Computed values

(101)-oriented alpha-cristobalite SiO₂ with 4.9 Q3 Si-OH surface sites per nm², band of the O-H stretch of OH bonded to Si (one mode per cell) at the reacting site after the step Mg-O-H* + HfCl4 → Mg-O-HfCl3* + HCl (earlier: MgCp2 binds at O-H and loses Cp as CpH, then H2O replaces the grafted group's Cp with OH, releasing CpH), 1.6 nm² cell; rev-vdW-DF2 (remark: the product may have lower forms); mean bond length ⟨r⟩ of the stretching bonds: 0.971 Å